Q: What does PBEsol give for neutral Ba<sub>Sr</sub> in BaSr<sub>2</sub>Ti<sub>3</sub>O<sub>9</sub> (P4/mmm, tetragonal) (30 atoms per supercell)?
A: The average outward breathing displacement of the defect's nearest neighbours is 0.027 Å and the largest displacement magnitude among host-lattice atoms is 0.049 Å.